Computed values

When a Ga atom (bonded to 4 O; 3.10 Å from the defect) at an O vacancy holding one H (charge -1; as H on metal; the missing O was bonded to 2 In, 1 Ga and 1 Zn; nearest metals In at 1.7 Å, Ga at 2.0 Å, In at 2.4 Å, Zn at 2.7 Å and Zn at 3.4 Å) in amorphous InGaZnO4 of low density (4.75 g/cm³) is calculated with r2SCAN meta-GGA (remark: such values missed their lab check; a learned potential made the glass; it may ionize in a larger cell; metals trap two of the electrons, and in HSE06 such forms are almost never as stable as charge +1), the ⁷¹Ga NMR quadrupolar coupling parameter C_Q is 19.0 MHz and the asymmetry parameter of the nuclear quadrupole interaction is 0.50.
We ran optB88-vdW//rev-vdW-DF2 on CHCHCCCHCHCCH adsorbed on the Rh(100) surface (remark: the same calculation in rev-vdW-DF2 missed its lab check) and found that its formation energy with CH4(g) and H2(g) as reference states is 7.14 eV.